SbGaCl6 (space group C2, monoclinic) by rev-vdW-DF2 → hole effective mass (harmonic mean over directions) 2.305 m_0, median optical transition energy 5.807 eV
GaAl2P2As (space group P3m1, trigonal) by MVS → hole effective mass (harmonic mean over directions) 0.352 m_0
Ga3Se2S (space group P3m1, trigonal), +1.5% equibiaxial strain in (0001) by rev-vdW-DF2 → hole effective mass (harmonic mean over directions) 0.174 m_0, E(ε) − E(0) 3.375 meV atom⁻¹, average in-plane stress (tensile positive) 1.595 GPa
BeZn4S5 (space group R3m) by PBEsol → hole effective mass (harmonic mean over directions) 0.417 m_0
Hg3Be5S7Se (space group P3m1, trigonal), +0.8% equibiaxial strain in (10-10) by PBEsol (remark: doubtful: the gap is so narrow that the bands may be inverted) → hole effective mass (harmonic mean over directions) 0.437 m_0
C16H30Si2 (space group P-1), at 0.5 GPa by PBEsol → hole effective mass (harmonic mean over directions) 2.896 m_0
zinc silicate-V (space group Imma, orthorhombic) by r²SCAN → hole effective mass (harmonic mean over directions) 1.238 m_0
Sr2MnO3 (space group C2/c, monoclinic), -2% equibiaxial strain in (001) by r²SCAN (remark: not the ground state; doubtful) → hole effective mass (harmonic mean over directions) 4.374 m_0
ordered RbTe0.75Se0.25 (space group Pm, monoclinic), +1.5% equibiaxial strain in (001) by r²SCAN → hole effective mass (harmonic mean over directions) 0.697 m_0, E(ε) − E(0) 1.294 meV atom⁻¹, average in-plane stress (tensile positive) 0.356 GPa
Ba6MoWO12 (space group R-3, rhombohedral), +1% equibiaxial strain in (10-10) by r²SCAN (remark: doubtful) → hole effective mass (harmonic mean over directions) 4.162 m_0
Zn2SnGeN4 (space group Pmn2_1, orthorhombic), +2.25% biaxial (010) strain at constant perpendicular cell length by r²SCAN → hole effective mass (harmonic mean over directions) 0.322 m_0, E(ε) − E(0) 14.63 meV atom⁻¹, average in-plane stress (tensile positive) 8.274 GPa
ordered SnSe0.5Te0.5 (space group Cm, monoclinic), at the lattice parameters of Pb2SeTe by LDA (remark: doubtful: the gap is so narrow that the bands may be inverted) → hole effective mass (harmonic mean over directions) 0.140 m_0
Mg2Cd8S6TeSe3 (space group Pm, monoclinic), under 4 GPa pressure by PBEsol → hole effective mass (harmonic mean over directions) 0.434 m_0
Pb6CdTe7 (space group I4/mmm, tetragonal) by PBEsol → hole effective mass (harmonic mean over directions) 0.169 m_0
NaLa2O3H (space group Immm, orthorhombic) by TASK → hole effective mass (harmonic mean over directions) 3.571 m_0
MnGe4Se5 (space group I4) by PBEsol+U+SOC (remark: not the ground state; doubtful: the gap is so narrow that the bands may be inverted) → hole effective mass (harmonic mean over directions) 0.117 m_0
Cs4Se2TeS3 (space group Cc, monoclinic), P1 ordering, 62% unlike pairs by r²SCAN → hole effective mass (harmonic mean over directions) 2.954 m_0
TaNO (space group C2/m), +2.25% shear strain between [100] and [010] by PBEsol (remark: doubtful) → hole effective mass (harmonic mean over directions) 1.057 m_0
Sr2GeO4 (space group Fddd) by r²SCAN (remark: doubtful) → hole effective mass (harmonic mean over directions) 1.872 m_0
C7H6As2 (space group P2_1, monoclinic), at the lattice parameters of C7H6P2 by r2SCAN+rVV10 (remark: doubtful) → hole effective mass (harmonic mean over directions) 2.041 m_0
ZrTeSe4 (space group C2/m, monoclinic), -3% equibiaxial strain in (100) by LDA (remark: doubtful: the gap is so narrow that the bands may be inverted) → hole effective mass (harmonic mean over directions) 0.096 m_0
trimethylamine borane (C3H12BN) (space group R3m, rhombohedral), under 3 GPa pressure by PBEsol+D3(BJ)+SOC → hole effective mass (harmonic mean over directions) 2.270 m_0
ZnGa2SnO6 (space group R3, rhombohedral), under uniaxial strain of +3% in the [11-20] direction by PBEsol → hole effective mass (harmonic mean over directions) 1.887 m_0, E(ε) − E(0) 6.390 meV atom⁻¹, uniaxial normal stress (compression negative) 6.724 GPa
GaSiO3 (space group P-31m) by BLYP → hole effective mass (harmonic mean over directions) 0.533 m_0